DFT results

Formula  Space group  System  experimental value  Theory  Result
Mg2IrSi  #160  -  -  r2SCAN meta-GGA  density 6.58 g/cm³; cohesive energy 4.33 eV/atom; states at Fermi level 0.227 per eV per atom
ordered Nd2Te0.5Se2.5  #82  -  -  r2SCAN meta-GGA  density 6.59 g/cm³; energy above competing phases 26 meV/atom
NaRuO3  Pnma  -  -  r2SCAN meta-GGA  density 5.38 g/cm³; energy above competing phases 30 meV/atom; cohesive energy 4.56 eV/atom
CaSnF6  #148  -  -  r2SCAN+rVV10  density 3.78 g/cm³; energy above competing phases -71 meV/atom; cohesive energy 4.69 eV/atom
Mn7Si2B6  Cmmm  -  -  r2SCAN meta-GGA  density 6.29 g/cm³; energy above competing phases 31 meV/atom; cohesive energy 5.00 eV/atom; states at Fermi level 0.24 per eV per atom
HfMo7  #12  -  -  r2SCAN meta-GGA  density 10.92 g/cm³; energy above competing phases 26 meV/atom; cohesive energy 5.76 eV/atom; states at Fermi level 0.46 per eV per atom
NaB3As  #164  -  -  r2SCAN+rVV10  density 3.13 g/cm³; energy above competing phases 135 meV/atom; cohesive energy 4.78 eV/atom
CeNiCu  #62  -  -  DFT (PBEsol)  density 8.82 g/cm³; states at Fermi level 1.52 per eV per atom
IrOsSbTeS2  P21  no spin  -  r2SCAN+rVV10  density 10.44 g/cm³; cohesive energy 4.97 eV/atom
Hf3GaC2  #194  -  -  r2SCAN meta-GGA  density 11.61 g/cm³; energy above competing phases -8 meV/atom; cohesive energy 7.15 eV/atom; states at Fermi level 0.20 per eV per atom
GdO  #166  -  -  r2SCAN+rVV10  density 7.64 g/cm³; energy above competing phases 75 meV/atom; cohesive energy 6.64 eV/atom
L12 TaAl3  -  -  TaAl3 (DO22, I4/mmm): cohesive energy = 4.79 eV per atom (derived from heat of formation); TaAl3 (I4/mmm): density = 6.889 g/cm³ (X-ray)  r2SCAN meta-GGA  density 6.94 g/cm³; energy above competing phases 178 meV/atom; cohesive energy 4.87 eV/atom; states at Fermi level 0.52 per eV per atom
LaHf2NbC2N2  R-3m  -  -  r2SCAN meta-GGA  density 10.23 g/cm³; energy above competing phases 24 meV/atom; cohesive energy 7.30 eV/atom; states at Fermi level 0.30 per eV per atom
Sr8SiBi2Te3  #5  -  -  r2SCAN+rVV10  density 5.17 g/cm³; energy above competing phases 30 meV/atom; cohesive energy 3.72 eV/atom
CaWO4  #60  -  CaWO4 (I41/a): density = 6.06 g/cm³  r2SCAN meta-GGA  density 5.87 g/cm³; energy above competing phases 26 meV/atom; cohesive energy 6.42 eV/atom
ZnGa2Se2S2  C2  -  -  r2SCAN+rVV10  density 4.58 g/cm³; energy above competing phases 22 meV/atom; cohesive energy 3.56 eV/atom
Ag2CrO4  #62  -  density = 5.625 g/cm³ (orthorhombic)  r2SCAN meta-GGA  density 5.74 g/cm³; energy above competing phases -54 meV/atom; cohesive energy 4.11 eV/atom
BaAg2TiS4  #23  -  -  r2SCAN+rVV10  density 4.65 g/cm³; energy above competing phases 18 meV/atom; cohesive energy 4.48 eV/atom
Sc2Ni2In  #65  -  -  DFT (PBEsol)  density 6.31 g/cm³; energy above competing phases 9 meV/atom; states at Fermi level 0.61 per eV per atom
Sc2GaO  P63/mmc  -  -  r2SCAN meta-GGA  density 4.76 g/cm³; cohesive energy 5.30 eV/atom; states at Fermi level 0.341 per eV per atom
Li2Ru4Ga2Al3  #139  -  -  r2SCAN+rVV10  density 6.96 g/cm³; energy above competing phases 25 meV/atom; cohesive energy 4.81 eV/atom; states at Fermi level 0.59 per eV per atom
BaSnF6  R-3  -  -  r2SCAN+rVV10  density 5.40 g/cm³; energy above competing phases -121 meV/atom; cohesive energy 4.77 eV/atom
Li5ScF8  #212  -  -  r2SCAN meta-GGA  density 2.67 g/cm³; energy above competing phases 22 meV/atom; cohesive energy 4.82 eV/atom
LiLaBi4O12  #11  -  -  r2SCAN+rVV10  density 7.44 g/cm³; energy above competing phases 102 meV/atom; cohesive energy 4.22 eV/atom
Ti3B5O  #164  -  -  r2SCAN meta-GGA  density 4.30 g/cm³; energy above competing phases 105 meV/atom; cohesive energy 6.69 eV/atom; states at Fermi level 0.35 per eV per atom
In2Se2S  #160  -  -  r2SCAN+rVV10  density 5.26 g/cm³; energy above competing phases 2 meV/atom; cohesive energy 3.46 eV/atom
GdHfW3(N2)(N3)23  #1  -  -  r2SCAN+rVV10  density 2.70 g/cm³; energy above competing phases 632 meV/atom; cohesive energy 4.55 eV/atom
CaZr22MoO24N16  #6  -  -  r2SCANh  density 5.01 g/cm³
DyRuSi2  #63  -  -  DFT (PBEsol)  density 7.71 g/cm³; energy above competing phases 70 meV/atom; states at Fermi level 0.45 per eV per atom
TcPt4  #194  spin-unpolarized  -  r2SCAN meta-GGA  density 19.38 g/cm³; cohesive energy 5.89 eV/atom; states at Fermi level 1.174 per eV per atom
ordered CuGa0.75Al0.25Te2  #81  -  -  r2SCAN+rVV10  density 5.82 g/cm³; energy above competing phases 0 meV/atom; cohesive energy 3.43 eV/atom
Pr2Y3Pt3  #114  -  -  r2SCAN meta-GGA  density 9.17 g/cm³; energy above competing phases 51 meV/atom; states at Fermi level 1.04 per eV per atom